DFT results

| compound | space group | case | functional | computed largest Eg near the Fermi energy [eV] | computed E_gap (HOMO-LUMO) [eV] | total magnetic moment per cell [μB] | largest single-site spin moment (m_max) [μB] | measured |
|---|---|---|---|---|---|---|---|---|
| quartz (SiO2) | P3221, trigonal | N_O center, 1/18 substitution | HSE06@PBE | 3.757 | 2.889 | 1 | 0.284 | undoped SiO2 (quartz, P3121): band gap 9.0 eV (approximate) |